Simulation summary

compound  space group  method  total (electronic + ionic) dielectric constant
orthorhombic K2TeI2Br2  Fmmm  PBEsol  9.7